Calculated properties

1. monoclinic Ag3Cu5O4 [No. 12]: r2SCAN+U calculated least direct gap 0.76 eV